DFT results

PBEsol+SOC predicts that zirconium at the gold position (Zr_Au) in alpha-TiAu (25% Zr) has a density of electronic states g(E) within roughly 0.4 eV on either side of the Fermi level of 1.111 states/eV per atom. DFT-LDA predicts that Hf3ZrNi4Ga2Sb2 (C2) (remark: doubtful: it includes the strain energy of another functional's geometry) has a formation energy of -0.70 eV/atom.